DFT results

ZrB2 in P6/mmm, cleavage on the (11-20) plane, AlB2-type structure, cut between atomic planes 1.58 Å apart, with Zr and B outermost on both sides by r2SCAN → decohesion energy without relaxation at a separation of 1.4 Å beyond the equilibrium interplanar spacing 5.868 J/m^2, decohesion energy without relaxation at a separation of 1.9 Å beyond the equilibrium interplanar spacing 6.650 J/m^2, decohesion energy without relaxation at a separation of 2.6 Å beyond the equilibrium interplanar spacing 7.171 J/m^2, decohesion energy without relaxation at a separation of 3.6 Å beyond the equilibrium interplanar spacing 7.430 J/m^2, decohesion energy for complete rigid separation 7.510 J/m^2
Be-doped 3C-SiC (F-43m) with 3.12% of the C sites substituted (1.5×10²¹ cm⁻³), periodically repeated neutral impurity with -42m point symmetry, at the pure host's r2SCAN lattice constants, SOC not included by r2SCAN (remark: not checked against measurements; another form is close in energy, and other methods may prefer it; the valence band edge is ill-defined) → calculated center of gravity of the majority-spin in-gap impurity band relative to the valence-band maximum 0.50 eV, calculated bottom of the majority-spin impurity band in the band gap, measured from the valence band maximum 0.07 eV, calculated energy from the top of the valence band to the top of the majority-spin impurity band within the bandgap 0.79 eV, electron occupancy of the in-gap impurity band in the majority-spin channel 100 %, fraction of the majority-spin in-gap impurity band localized on Be 24 %, in-gap IB weight on the NN atoms of Be (majority spin, ↑) 26 %
amorphous In-Ga-Zn oxide (In:Ga:Zn = 1:2:1), O atom (bonded to 2 In and 1 Ga; 1.85 Å from the defect) at interstitial H (charge +1; as a hydroxyl; nearest metals Ga at 2.3 Å, Ga at 2.4 Å, In at 2.8 Å, Ga at 2.9 Å and In at 3.0 Å) by r2SCAN (remark: not checked against measurements; a learned potential made the glass; includes a lasting rearrangement of the glass; without the cell's charged background, about 0.2 eV higher per unit of positive charge; with the core hole its sign may differ) → initial-state O 1s binding energy relative to the average for oxygen in the defect-free film 0.25 eV, initial-state ΔBE(O 1s) vs. the same atom without the defect 0.48 eV
transition state of the gas-phase reaction Mo(MeCp)(CO)(NO) + Si(OH)(CH3)(OSiH3)2 → MoH(OSi(CH3)(OSiH3)2)(MeCp)(CO)(NO), singlet path; second reactant: a molecular model of a silanol beside a methyl; surface modeled: a low-k organosilicate by ωB97X-D3(BJ) → imaginary frequency ν‡ (absolute value) 1347 cm^-1, internuclear distance R(C–H) of the additional bond between the two reactant fragments 1.72 Å, bond order (Mayer) of the additional C···H bonding interaction between the reactants 0.21, net Hirshfeld charge on the first reactant moiety 0.21 e
initially bare Ir(111), after adsorbing 23.6 O per nm², 0.76 nm² cell by r²SCAN+rVV10 (remark: a rebuilt layer, which a real surface needn't reach; r2SCAN+rVV10's magnetism here may be an artefact; this method missed its lab check on level shifts) → Φ 5.86 eV, work-function difference, modified minus unmodified surface 0.21 eV
B1-phase AlN with Mg occupying 25% and Zr occupying 25% of cation sites, stress-free, Al<sub>24</sub>Mg<sub>12</sub>Zr<sub>12</sub>N<sub>48</sub> SQS supercell, one configuration by HSE06 on r²SCAN+rVV10 geometries (remark: the same calculation in r2SCAN+rVV10 missed its lab check) → ΔE vs. wurtzite (B4) -13.2 meV per formula unit
clean Pt(111), reaction C5H5* → C5H4* + H* (ligand's decomposition on a metal; following CpH → C5H5* + H), surface cell area 1.07 nm² by RPBE//r²SCAN+rVV10 (remark: its electronic state is in doubt) → E<sub>a</sub> 1.33 eV, reverse activation barrier E<sub>a</sub>(rev) 0.47 eV
B4 ZnO, osmium on the zinc site (OsZn), lowest-energy structure taken separately for each charge by HSEsol (remark: not checked against measurements) → relaxation volume in charge state +2 with the Fermi level at the valence band maximum 11.0 Å³, ΔV<sub>rel</sub> (q = +2, E<sub>F</sub> = E<sub>C</sub>) 15.7 Å³, dE_f/dε_∥ ((001) biaxial strain, tension positive, charge state +2, E<sub>F</sub> = E<sub>VBM</sub>) -178 meV/%, strain derivative of the defect formation energy under uniaxial tension along [100], charge state +2, Fermi level at the VBM -49 meV/%
gas-phase abstraction Ru(Me-amd)2(CO)2 + CH3 → Ru(CH3NC(CH2)NCH3)(Me-amd)(CO)2 + CH4, Me-amd: N,N'-dimethylacetamidinate by transition-state theory with Eckart tunneling on PW6B95-D3(BJ)//ωB97X-D3(BJ) (remark: not checked against measurements) → log10 of the high-pressure-limit rate constant (cm³ molecule⁻¹ s⁻¹) at 100 °C -17.0, log10 of the high-pressure-limit rate constant (cm³ molecule⁻¹ s⁻¹) at 200 °C -16.3, log10 of the high-pressure-limit rate constant (cm³ molecule⁻¹ s⁻¹) at 300 °C -15.8, log10 of the high-pressure-limit rate constant (cm³ molecule⁻¹ s⁻¹) at 400 °C -15.4
a-In–Ga–Zn–O with cation ratio In:Ga:Zn = 1:1:2, O atom (bonded to 1 Ga and 3 Zn; 3.96 Å from the defect) at interstitial H (charge -1; as H on metal; nearest metals Zn at 1.6 Å, Zn at 1.9 Å, Ga at 2.5 Å, Zn at 2.6 Å and Ga at 3.0 Å) by r2SCAN (remark: not checked against measurements; a learned potential made the glass; usually not the lowest form at this charge; without the cell's charged background, about 0.2 eV higher per unit of positive charge; with the core hole its sign may differ) → initial-state O 1s binding energy relative to the average for oxygen in the defect-free film 0.04 eV, initial-state ΔBE(O 1s) vs. the same atom without the defect -0.11 eV
decomposition of CH<sub>3</sub>CH<sub>2</sub>OH* into CH<sub>3</sub>CH<sub>2</sub>O* and H* over Rh(111) with MeCp preadsorbed at 1.9 × 10¹⁴ cm⁻², 1.57 nm² surface supercell by rev-vdW-DF2 → r(O···H) of the scissile bond in the transition structure 1.52 Å, imaginary frequency of the transition state (magnitude, rigid slab) 482 cm^-1, net adsorbate charge at the transition state from Bader analysis -0.34 e, zero-point energy correction to the forward activation energy -0.22 eV
m-ZrO<sub>2</sub>, iridium on the zirconium site (IrZr), charge 0, spin 1/2, about C1 symmetry, nucleus: O with 3 Zr at 2.08 to 2.15 Å, 2.77 Å from the atom with the most spin by r²SCAN on HSE06 geometries (remark: in a test radical the isotropic part was over 25% off the all-electron value) → ¹⁷O isotropic hyperfine coupling constant -18.7 MHz, ¹⁷O anisotropic hfi parameter (A∥ − a)/2 -7.07 MHz